First-principles data

When an O atom (bonded to 2 In and 1 Ga; 2.65 Å from the defect) at an O vacancy (charge +2; the missing O was bonded to 1 In, 1 Ga and 1 Zn; nearest metals In at 2.3 Å, Zn at 2.4 Å, Ga at 2.7 Å, Zn at 2.9 Å and Zn at 3.5 Å) in amorphous InGaZnO4 of low density (4.75 g/cm³) is calculated with HSE06 on r2SCAN geometries (remark: such values missed their lab check; a learned potential made the glass; includes a lasting rearrangement of the glass; the sign means little, as η is near 1), the ¹⁷O quadrupole coupling constant (C_Q) is -3.86 MHz.